{"compound": "ordered In₀.₅Al₀.₅P₀.₅As₀.₅", "space_group": "#160", "system": "Ge dopant on a P site (GeP) (next to 1 Al and 3 In), 1-in-8 replacement", "method": "DFT-LDA", "remark": "doubtful: the moment doesn't fit the electron count, so bands are partly filled on this k-mesh", "calculated widest gap near the Fermi level [eV]": 0.645, "calculated gap between filled and empty levels [eV]": 0.000}
{"compound": "PtZrSi₂(100)", "space_group": "#31", "system": "8.1 Å thick film", "method": "MACE-MPA-0 (machine-learned potential)", "surface energy [J/m²]": 1.21}